[CHGNet 0.3.0 (machine-learned potential)] tetragonal BeZnSe₂ (space group P4̄m2, tetragonal), +2% uniaxial strain along [001], other dimensions held: strain energy per atom = 2.346 meV/atom, uniaxial stress (tension positive) = 1.689 GPa
[HSE06] rhombohedral MgCu₂Se₂ (space group R3̄m, rhombohedral): calculated energy band gap = 1.35 eV
[PET-OMat-S (machine-learned potential)] orthorhombic NbVB₂ (space group Pmc2₁, orthorhombic): E_f = -0.75 eV atom⁻¹
[optB88-vdW] monoclinic Hf₂SSeTe₂ (space group Pm, monoclinic): electronic DOS in a window of about ±0.2 eV centered on the Fermi energy = 0.114 states/eV per atom